1. W6Mo (space group #69): GFN1-xTB (tight binding) shear modulus (Hill average) 123.8 GPa, Young's modulus (Hill average) 317.5 GPa, Poisson's ratio (Hill average) 0.282
2. MoInF6 (space group #148): r²SCAN largest spin moment on one atom 2.002 μB
3. Y4RuCu3, (110) film, about 7 Å thick, with Mn for the outermost Cu: HSE work function 3.62 eV
4. SrNi2TeO6 (space group #146), neutral Va_Ni (site 2 of 2), 40 atoms per supercell: r²SCAN net spin moment of the cell 0.000 μB, largest spin moment on one atom 1.633 μB
5. Ba2Sr2Ca3 (space group #2): r²SCAN formation energy 0.03 eV/atom
6. CdHg5Te6 (space group #156), neutral Va_Hg (site 1 of 5), relative to the pure elements, supercell of 36 atoms: LDA (remark: doubtful: it includes the strain energy of another functional's geometry) formation energy 1.96 eV
7. rubidium hexachlorotellurate (space group #87): GGA-PBEsol elastic constant C33 14.28 GPa, elastic constant C44 4.28 GPa, Poisson's ratio (Hill average) 0.319, longitudinal speed of sound in a polycrystal 2.352 km/s, transverse speed of sound in a polycrystal 1.214 km/s, elastic Debye temperature 130.7 K
8. SrMgLaIn (space group P4mm), (110) surface, 13.9 Å film: r²SCAN work function 3.22 eV
9. In5P2As3(100) (space group #119), 8.5 Å slab: r²SCAN ionization energy 5.22 eV
10. Pt4In, (100) thin film, ~9 Å slab cut parallel to {310} of the cubic parent structure, with Ir occupying the outermost Pt sites: TM density of states within about 0.2 eV of the Fermi level 1.249 states/eV per atom
11. Na4GaI5 (space group C2/m), (100) surface, 13.1 Å film: HSE calculated smallest direct gap 3.672 eV
12. MgZnSeTe (space group #160), Bi_Se, 1-in-16 replacement: PBEsol+D3(BJ) net spin moment of the cell 1 μB, largest spin moment on one atom 0.428 μB
13. MgAg2SiTe4(100) (space group #121), 6.3 Å slab: HSE (remark: doubtful: the cells may differ in a second way, such as a distortion that only some of them made, so their differences needn't come from the stated change) electron affinity 3.32 eV
14. defect chalcopyrite cadmium thioaluminate (space group #82), Si_Al (site 2 of 2), 1-in-10 replacement: r²SCAN calculated widest gap near the Fermi level 3.028 eV, calculated gap between filled and empty levels 0.000 eV; vs experiment: undoped CdAl2S4 (tetragonal, I-4): band gap 4.2 eV (approximate)
15. CZTS (space group #31), Pb_Sn, 1-in-4 replacement: HSE calculated widest gap near the Fermi level 0.695 eV, calculated gap between filled and empty levels 0.608 eV
16. Cs2NiCl5(100) (space group #107), 7.2 Å slab: GGA-PBEsol ionization energy 6.07 eV
17. TaPt3Ni (space group #15): HSE12s density of states within about 0.2 eV of the Fermi level 0.544 states/eV per atom
18. SmC3O6H3 (space group R3m), neutral O interstitial, 26-atom cell: r²SCAN density of states within about 0.4 eV of the Fermi level 0.059 states/eV per atom, spin polarisation near the Fermi level 80.58 %, net spin moment of the cell 10 μB, largest spin moment on one atom 4.847 μB
19. Co2Pt3Cu (space group #123): EAM (force field) lowest optical phonon at the zone centre (negative if imaginary) 64.34 cm⁻¹
20. tantalum disulfide, As_S in a sheet, x_As = 12.5%: r²SCAN (remark: doubtful: the cells may differ in a second way, such as a distortion that only some of them made, so their differences needn't come from the stated change) density of states within about 0.4 eV of the Fermi level 0.576 states/eV per atom
21. CaRu2Zn2B (space group #123): LDA density of states within about 0.4 eV of the Fermi level 0.630 states/eV per atom
22. Zr2Zn3 (space group #127), neutral Zr_i, 30 atoms per supercell: HSE density of states within about 0.4 eV of the Fermi level 0.500 states/eV per atom
23. VFe2Pd6 (space group Fmmm): MACE-MPA-0 (machine-learned potential) formation energy -0.18 eV/atom
24. Ba2Pt3PdZn4 (space group #115), neutral H_i, 30 atoms per supercell: GGA-PBEsol density of states within about 0.4 eV of the Fermi level 0.349 states/eV per atom